First-principles data

compound, symmetry, functional, result
Na2BaNb2O7, I4/mmm, DFT-r2SCAN, net magnetization 0.0 Bohr magnetons per atom
YRuB2, Pnma, r²SCAN+rVV10, maximum plasma frequency over all directions 2.26 eV; range of the plasma energy ħω_p over all directions (highest minus lowest) 0.18 eV
BaSr3Pt2, R3m, DFT-PBEsol, bulk resistivity at room temperature 30 uOhm cm
K2Sn2O3, I213, "self-consistent phonons (a learned potential corrected by r²SCAN, on DFT's structure as the potential relaxed it when warm)", vibrational free energy at room temperature from SCPH with an r2SCAN-corrected potential -9.1 meV atom⁻¹; anharmonicity measure σ at room temperature from SCPH with an r2SCAN-corrected potential 0.26
CsCl-type TlI, Pm-3m, "a thermal average over PBEsol's bands (fitted to HSE06's, with spin-orbit coupling)", hole transport effective mass m*σ from HSE06 bands 0.419 m_0
BiI2Cl, C2/m, DFT-HSE06, computed E_gap 2.6 eV
LiOsSc2, Fm-3m, isotropic Eliashberg theory in PBEsol, isotropic Eliashberg Tc 0.1 K
CsF5Ga2O, I4_1md, DFT-HSE06, computed E_gap 5.1 eV